Simulation summary

crystal	symmetry	case	method	remark	surface energy σ [J/m2]
Hf8C2O	C2/m	(110) surface	r²SCAN	-	2.09
Zn2CdO3(310) surface	No. 36	-	r²SCAN	-	1.03
Re4CN(0001) surface	No. 187	-	PBEsol	-	1.64
W2Cs3Si2N8(111) surface	No. 122	-	r²SCAN	-	1.03
SrAl4O7	C2/c	(111) surface	r²SCAN	-	1.28
AuHf2(10-11) surface	No. 194	-	r²SCAN	-	1.58
LaLiRb2H6(111) surface	No. 225	-	r²SCAN	perhaps lowered by a distortion	0.44
Ta2CaSr3O9(010) surface	No. 14	-	r²SCAN	-	1.26
ReV3Hf2(10-13) surface	No. 194	-	r²SCAN	-	2.72
Cu2BaTe2(101) surface	No. 62	-	r²SCAN+rVV10	-	0.63
Re3VC2(20-23) surface	No. 194	-	PBEsol	-	3.52
Ti2Th2La2KCsO12(001) surface	No. 51	-	r²SCAN	-	0.06
ZrGa2Te4(0001) surface	No. 160	-	r²SCAN+rVV10	-	0.14
ordered Mg0.8Zn0.2O(310) surface	No. 87	-	r²SCAN+rVV10	-	1.22
FeCaO3(001) surface	No. 14	-	r²SCAN	-	1.21
NaSn2O3(OH)3	Cm	(11-1) surface	r²SCAN+rVV10	-	0.93
In6CuRh5(0001) surface	No. 164	-	r²SCAN+rVV10	-	1.17
Hg2Sc5B8(0001) surface	No. 164	-	r²SCAN	-	0.73
cubic W2ZrO8(100) surface	No. 198	-	r²SCAN	perhaps lowered by a distortion	0.60
In2Zr3Sc3(10-11) surface	No. 166	-	r²SCAN	-	1.39
ZrHfC(001) surface	No. 74	-	r²SCAN	-	1.94
SnNi4Sc(311) surface	No. 216	no spin	r²SCAN	-	1.83
Co8V5Ti3Li3Ge8(20-25) surface	No. 160	no spin	r²SCAN	may be polar	2.24
V2Te3(100) surface	No. 12	-	r²SCAN+rVV10	-	0.37
CuPSe2(100) surface	No. 14	-	r²SCAN+rVV10	-	0.14
AgPd6Ca(112) surface	No. 123	-	r²SCAN	-	1.37
ReCaB4(110) surface	No. 55	-	r²SCAN	-	2.43
Zn3Ni(11-1) surface	No. 8	no spin	r²SCAN	-	1.48
YCo2B2	I4/mmm	(001) surface, no spin	r²SCAN	-	2.02
PrB2C2(001) surface	No. 127	-	r²SCAN	-	1.59
Zr2Fe3Pd	R-3m	(11-23) surface	r²SCAN	-	2.18
ThAl8CdCu6O24(110) surface	No. 200	-	r²SCAN	may be polar	1.60